First-principles data

## Y2Pd2Cu3 [C2/m]
r²SCAN results
number of electrons in occupied 4d states per Y atom: 2.1
mean energy of the filled yttrium 4d states measured from the Fermi level: -2.64 eV
number of electrons in occupied 4d states per Pd atom: 9.4
mean energy of the filled palladium 4d states measured from the Fermi level: -3.50 eV
number of electrons in occupied 3d states per Cu atom: 9.7
mean energy of the filled copper 3d states measured from the Fermi level: -2.96 eV